Calculated properties

DFT-PBEsol run on Pb5SnTe6 (P-3m1, trigonal), point defect Bi_Pb (site 1 of 3), 1 in every 15 substituted (remark: doubtful) finished: substitution energy = 0.76 eV